First-principles data

clean a-InGaZnO4 slab, C atom (bonded to H, 2 C and Mg; one of 2 alike) of intact adsorbed MgCp2, coverage 0.86 per nm² by r2SCAN ΔSCF on r2SCAN+rVV10 geometries (remark: not checked against measurements; one small patch, and a learned potential made the glass; partly dissociated, with a bond stretched by over 18%; at best metastable, as a reacted form is lower) -> ΔBE(C 1s) vs. C bonded to H, 2 C and Mg in MgCp2(g) -0.40 eV, initial-state part of the C 1s shift (relative to C bonded to H, 2 C and Mg in gaseous MgCp2) 0.84 eV, final-state (screening) part of the C 1s shift (relative to C bonded to H, 2 C and Mg in gaseous MgCp2) -1.24 eV
amorphous In-Ga-Zn oxide (In:Ga:Zn = 5:1:3), O atom (bonded to 4 In; 3.26 Å from the defect) at an O vacancy (charge +2; the missing O was bonded to 2 In, 1 Ga and 1 Zn; nearest metals In at 2.3 Å, In at 2.3 Å, Zn at 2.5 Å, Ga at 2.9 Å and In at 3.3 Å) by DFT (r2SCAN) (remark: such values missed their lab check; a learned potential made the glass; the structure isn't a minimum in HSE06; includes a lasting rearrangement of the glass) -> ¹⁷O quadrupolar coupling constant C_Q -2.70 MHz, quadrupolar asymmetry 0.60
C2H2 adsorbate on Pt(111) by optB88-vdW//rev-vdW-DF2 (remark: the same calculation in rev-vdW-DF2 missed its lab check on binding energies) -> ΔG_ads (harmonic approximation, 200 °C, 10 Pa) -1.25 eV, ΔG_ads (harmonic approximation, 300 °C, 10 Pa) -0.99 eV, ΔG_ads (harmonic approximation, 400 °C, 10 Pa) -0.73 eV
SiFI3 adsorbed on Ni-terminated δ-Ni2Si(100) (axes b < a < c) by optB88-vdW//rev-vdW-DF2 (remark: the same calculation in rev-vdW-DF2 missed its lab check) -> ΔE_ads (negative for stable adsorption) -1.83 eV, formation energy relative to HF(g), SiH4(g), HI(g) and H2(g) -5.10 eV
OH-terminated m-ZrO2(-111) (4.5 bridging OH nm⁻²), Zr atom (in C9H17N2Zr; bonded to 2 N and 5 C, and to 2 O of the surface) of the adsorbed product of the step O-H* + ZrCp(NMe2)3 → O-Zr(C5H5)(NMe2)2* + HNMe2, coverage 0.75 per nm² by r2SCAN ΔSCF on r2SCAN+rVV10 geometries (remark: its lab check passed, but had no case like this; its calibration, in a metal, may not carry over; the product may have lower forms; less sure for a transition metal in a compound) -> BE(Zr 3d5/2) relative to E_vac of the surface prior to adsorption (single-line experimental calibration) 185.68 eV
wurtzite aluminum nitride (P63mc), complex formed by boron substituting for aluminum and an aluminum vacancy defect (BAl–VAl), charge -2, spin 1/2, about C1 symmetry, nucleus: Al with 4 N at 1.88 to 1.94 Å, 1.94 Å from the atom with the most spin by hybrid DFT (HSE06) (remark: the isotropic part lacks core polarization) -> isotropic component of the aluminum-27 hyperfine interaction -29.0 MHz, b(²⁷Al) = (A∥ − A_iso)/2 0.79 MHz
Ru on W(110)-supported pseudomorphic bilayer Pd (one adatom) by DFT (PBEsol) (remark: the same calculation in r2SCAN+rVV10 missed its lab check on metal adatoms; the adatom is metastable, as it's lower once it enters or rearranges the surface; the added element's arrangement is assumed) -> E_ads (vs. isolated atom, negative = bound) -5.198 eV
Al(dmap)(CH3) adsorbed on Al/Ni-terminated NiAl(110), dmap: 1-dimethylamino-2-propoxide by r2SCAN+rVV10//rev-vdW-DF2 (remark: the same calculation in rev-vdW-DF2 missed its lab check) -> ΔE_form, energy zero set by solid Al and CH4, H2O, NH3 and H2 gases 2.23 eV
wurtzite Al0.67Sc0.33N with 16.7% La on the cation sublattice, (0001) film at +3% biaxial strain, one quasi-random Al24Sc16La8N48 cell, uniform polarization reversal through the layered hexagonal structure by HSE06 on r2SCAN+rVV10 geometries (remark: not checked against measurements) -> ferroelectric switching barrier 145.6 meV per formula unit
a-TiO2 with an OH site density of 4.1 sites/nm², reaction O-[C4H12NSi]* + Ru(EtCp)2 → O-Ru(EtCp)* + [C4H12NSi]EtCp* (Ru(EtCp)2 = bis(ethylcyclopentadienyl)ruthenium) at a full inhibitor layer of bis(dimethylamino)dimethylsilane (bound by SiMe2(NMe2)2 + H* → SiC4H12N* + C2H7N; 2.0 per nm²), 1.46 nm² cell, gas at 10 Pa by transition-state theory on HSE06-D3(BJ)//r2SCAN+rVV10 (remark: not checked against measurements; one patch of a glass that a learned potential made; with estimated vibrations) -> log10(k/s⁻¹) from the adsorbed state at 250 °C -22.2
V_O near the interfaces of a HfO2/SiO2 bilayer on Si(001), 1.1 Å into the amorphous SiO2 from interface 1, the upper (001) face of Si against SiO2, total charge 0, reaction: Si-Si + HF → Si-F + H-Si by r2SCAN+rVV10 + transition-state theory with a kT/h prefactor (remark: one path at one site in one model; may include a change elsewhere in the stack; not checked against measurements) -> lg(kf/s⁻¹), ZPE-corrected, at 125 °C 3.1, lg(kf/s⁻¹), ZPE-corrected, at 400 °C 7.3, common logarithm of the zero-point-corrected back-reaction rate in s⁻¹ at 125 °C -29.2, common logarithm of the zero-point-corrected back-reaction rate in s⁻¹ at 400 °C -11.8
gas-phase dissociative ionization e⁻ + SiCpF → SiCp⁺ + F + 2 e⁻ by B2GP-PLYP-D3(BJ)//ωB97X-D3(BJ) (remark: not checked against measurements) -> reaction threshold energy from thermochemistry at 0 K 11.23 eV
Si(110) with a full top-site H termination (one H per top Si atom) after adsorbing 4.8 HCl per nm², 1.25 nm² cell by r2SCAN+rVV10 (remark: a rebuilt layer, which a real surface needn't reach) -> mean Bader charge per added hydrogen atom bonded to 1 Si -0.67 e, mean H-Si bond length for added H bonded to 1 Si 1.487 Å
β-Si3N4(0001) with 6.0 NH2 and 6.0 NH per nm², I atom (bonded to Si) of intact adsorbed SiH2I2, coverage 0.67 per nm² by r2SCAN on r2SCAN+rVV10 geometries -> Bader atomic charge q(I) in the electronic ground state -0.60 e, final-state Bader charge of I, including the core-hole charge 0.10 e, gain in QTAIM electron population of the adsorbate due to the core hole (exaggerates the charge transfer) 0.12
zinc oxide (ZnO) (P63mc), Se_O at the (11-20) prismatic stacking fault, with a shift of 1/2[1-101], charge 0 by DFT (r2SCAN) -> QTAIM charge of Se in the site adjacent to the fault plane -0.91 e, distance between selenium and its closest atom, for Se on the site nearest the fault plane 2.343 Å, net atomic charge of Se from Bader analysis, far from the fault -0.88 e, dNN(Se) far from the fault 2.336 Å, defect relaxation volume away from the fault, in the bulk-like region 15.4 Å³
neutral Li atom interacting with a neutral Cl atom in vacuum, lowest electronic state found, head-on collision, by centre-of-mass energy by scalar-relativistic CCSD(T) (remark: not checked against measurements) -> classical turning point at 1000 eV 0.2299 Å
one Zn atom on free-standing monolayer 1H-MoSe2 with two neighbouring empty Se columns by RPBE on r2SCAN+rVV10 geometries (remark: not checked against measurements; assumes that the spin changes freely; leaving the opening costs more) -> penetration barrier through the sheet from the landing site 0.64 eV
polar orthorhombic (Pca21) Hf0.75Zr0.25O2 with Sc on 6.25% of the cation sites and compensating vacancies on 1.56% of the O sites, stress-free, one quasi-random Hf23Zr7Sc2O63 cell by DFT (PBEsol) (remark: not checked against measurements) -> Hill-averaged bulk modulus 214 GPa, polycrystalline shear modulus in the Hill approximation 104 GPa
methylated amorphous SiO2 with 2.8 × 10¹⁴ Si-CH3/cm² and 1.4 × 10¹⁴ OH/cm² (SiOCH model), reaction OH* + OctSH → C8H17S* + H2O (OctSH = 1-octanethiol), 2.90 nm² cell by r2SCAN+rVV10 (remark: one patch of a glass that a learned potential made; the slab may have a lower form) -> Bader partial charge on the reacting Si atom in the transition-state structure 3.27 e, Bader partial charge on the reacting O atom in the transition-state structure -1.34 e, Bader partial charge on the reacting S atom in the transition-state structure -0.61 e, Bader partial charge on the reacting H atom in the transition-state structure 0.53 e
gas-phase reaction Si(CH3)2(N(CH3)2)2 + SiF(OSiH3)3 → SiF(CH3)2(N(CH3)2) + Si(OSiH3)3(N(CH3)2), second reactant: a molecular model of a fluoride; surface modeled: silica by transition-state theory with Eckart tunneling on PW6B95-D3(BJ)//ωB97X-D3(BJ) (remark: not checked against measurements) -> log₁₀[k∞(100 °C)/(cm³ molec⁻¹ s⁻¹)] -27.1, log₁₀[k∞(200 °C)/(cm³ molec⁻¹ s⁻¹)] -25.1, log₁₀[k∞(300 °C)/(cm³ molec⁻¹ s⁻¹)] -23.8, log₁₀[k∞(400 °C)/(cm³ molec⁻¹ s⁻¹)] -22.8
vapor-phase elimination of atomic Cl from VO2Cl to give VO2 by ωB97M-V//ωB97X-D3(BJ) (remark: not checked against measurements; unsure, as CCSD(T) disagrees) -> bond dissociation energy (BDE) at 0 K 4.11 eV
sapphire (alumina), complex formed by carbon substituting for aluminum and hydrogen in an interstitial position (C_Al–H_i), charge 0, C3 symmetry by DFT (r2SCAN) -> C–H bond length at the defect 1.040 Å, total magnetic moment (spin contribution) 0 μ_B
the aqueous conversion of [La(HO2)(OH)(H2O)6]⁺ (distorted capped square antiprismatic, singlet, ligand bound by 1 O and 1 OH, protonated at coordinated O) to [La(HO2)(OH)(H2O)5]⁺ (square antiprismatic, singlet, ligand bound by 1 O and 1 OH, protonated at coordinated O), balanced by liquid water; ligand, in any protonation state: peroxide by ωB97M-V/SMD//B3LYP-D4 with no outer waters (remark: not checked against measurements) -> ΔG° at 25 °C -5.3 kJ mol⁻¹
the product complex of the gas-phase reaction HN(CH3)2 + Si(O)(OSiH3)3 → CH3NHCH2 + Si(OH)(OSiH3)3, doublet; second reactant: a molecular model of a non-bridging oxygen, which is an Si-O radical; surface modeled: silica by ωB97M-V//ωB97X-D3(BJ) (remark: not checked against measurements) -> H_rel (298 K, separated reactants as zero) -159.9 kJ mol⁻¹